First-principles data

Compound	Case	Functional	Remark	Result
RuAl(110) (clean surface)	C atom (in CF; bonded to F, and to 2 Ru of the surface) of reacted CF2 (split into CF (on Ru) and F (on Al)), 1.00 nm⁻² coverage	r²SCAN+rVV10	other products may be lower	internuclear distance of the carbon-fluorine bond 1.33 Å; adsorbate–substrate bond distance d(C–Ru) 1.93 Å; perpendicular height above the outermost heavy atom of the adsorbate-free substrate 1.2 Å
bare CoSi2(111) slab whose topmost trilayer is Si–Co–Si	C atom (bonded to F, and to 3 Si of the surface) of intact adsorbed CF, 0.91 nm⁻² coverage	r²SCAN+rVV10	at best metastable, as a reacted form is lower; a bond of the surface opens	internuclear distance of the carbon-fluorine bond 1.39 Å; minimum C–Si bond distance to the substrate 1.99 Å; distance from C to the farthest surface Si atom bonded to it 2.01 Å; perpendicular height above the outermost heavy atom of the adsorbate-free substrate 0.8 Å
gaseous trifluoroiodomethane (CF3I)	C atom (bonded to 3 F and I), isolated molecular species	r²SCAN+rVV10	-	internuclear distance of the carbon-fluorine bond 1.33 Å; internuclear distance of the carbon-iodine bond 2.16 Å
NiAl(110) (clean surface)	C atom (in C4F4; bonded to 2 F and C) of reacted hexafluorobutadiene (split into 2 × F (on Al) and C4F4 (on Al and Ni)), 1.08 nm⁻² coverage	r²SCAN+rVV10	other products may be lower	internuclear distance of the carbon-fluorine bond 1.31 Å; C–C bond length 1.35 Å; perpendicular height above the outermost heavy atom of the adsorbate-free substrate 2.7 Å
OH-terminated m-HfO2(-111) (terminal OH: 2.3 nm⁻², bridging OH: 2.3 nm⁻²)	C atom (bonded to 3 F and C) of intact adsorbed CF3COOH, 0.76 nm⁻² coverage	r²SCAN+rVV10	at best metastable, as a reacted form is lower; a bond of the surface opens	internuclear distance of the carbon-fluorine bond 1.34 Å; C–C bond length 1.55 Å; perpendicular height above the outermost heavy atom of the adsorbate-free substrate 1.6 Å